DFT results

formula; space group; system; theory; remark; E_vac − E_CBM [eV]
tetragonal Pb₂KBr₅(112) surface; I4/mcm; terminated by half a layer of Br over half a layer of K₂Pb₂, Br, half a layer of Br and Pb, from the bulk band edges; hybrid DFT (HSE06); -; 2.86
rock-salt MgSe; Fm-3m; (210) surface, ending in MgSe over MgSe, from the bulk band edges; DFT (r2SCAN); -; 3.03
rhombohedral DyTlTe₂(011̄2) surface; R3̄m; terminated by Te over TlDy, from the bulk band edges; hybrid DFT (HSE06); 4f levels left out; 3.95
rhombohedral ordered Mg₀.₅Hg₀.₅Te(101̄4) surface; R3m; terminated by half a layer of MgHg over 2 Te, from the bulk band edges; hybrid DFT (HSE06); -; 4.93
rhombohedral Cs₃B₁₂H₁₂Cl(101̄1) surface; R3̄m; terminated by half a layer of Cs₂Cl over H, from the bulk band edges; DFT (r2SCAN); -; 0.18
tetragonal MnScAsO(102) surface; P4/nmm; terminated by MnO over As, from the bulk band edges; hybrid DFT (HSE06); -; 3.75
monoclinic ZnB₂O₄(110) surface; C2/c; terminated by O over B, from the bulk band edges; hybrid DFT (HSE06); -; 2.15
C22H20CuN4O6; P-1; (110) surface, ending in H (out of C2H) over 2 H (out of C2H3), C (out of CH2), H (out of OH2), OH (out of OH2), C, C, H, O, 2 H (out of CH2), C2H (out of C2H3), C2H, 2 C (out of C2H) and CN, from the bulk band edges; hybrid DFT (HSE06); -; 3.13
BeZnSi2As4; I-4; (001) surface, ending in half a plane of As over ZnSi, from the bulk band edges; DFT (r2SCAN); -; 4.04
orthorhombic Ga₂InN₃(110) surface; Cmc2₁; terminated by InGaN over N, from the bulk band edges; DFT (r2SCAN); -; 4.19
triclinic SnCsSe₃(100) surface; P1̄; terminated by Se over CsSnSe, from the bulk band edges; r2SCAN+rVV10; -; 4.07
AgCuIn2Se4; I-4; (001) surface, ending in half a plane of Se over CuIn, from the bulk band edges; r2SCAN+rVV10; -; 4.71